{"formula": "W(110)-(2×1)-O (θ = 1/2, 3-fold hollow sites)", "case": "Zn atom (in C2H5Zn; bonded to C, and to 3 W of the surface) of the adsorbed product of the step ZnEt2 → ZnEt* + Et*, θ = 0.88 nm⁻²", "xc": "r2SCAN+rVV10", "remark": "the product may have lower forms", "bond length Zn-C [Å]": 1.95, "shortest bond length Zn-W (to the surface) [Å]": 2.76, "longest bond length Zn-W (to the surface) [Å]": 2.81, "height above the adsorbate-free surface's top heavy atom [Å]": 1.1}
{"formula": "0.25 ML O(hcp)/Ru(0001)-(2×2)", "case": "Zn atom (in C2H5Zn; bonded to C, and to 3 Ru of the surface) of reacted ZnEt2 (split into C2H5Zn (on Ru) and C2H5 (on Ru)), θ = 0.57 nm⁻²", "xc": "r2SCAN+rVV10", "remark": "other products may be lower", "bond length Zn-C [Å]": 1.95, "shortest bond length Zn-Ru (to the surface) [Å]": 2.62, "longest bond length Zn-Ru (to the surface) [Å]": 2.69, "height above the adsorbate-free surface's top heavy atom [Å]": 1.0}